Within HSE06, a neutral Sb monovacancy in Ag₆InSb [P4/mmm, tetragonal] (32-atom cell, from the pure elements) (remark: doubtful: it includes the strain energy of another functional's geometry) is found to have a defect formation energy of 0.8 eV.
A (110) slab of cupric molybdate [Cmcm, orthorhombic] (9.6 Å film) was studied in HSE06, where its calculated band gap E_g equals 1.9 eV.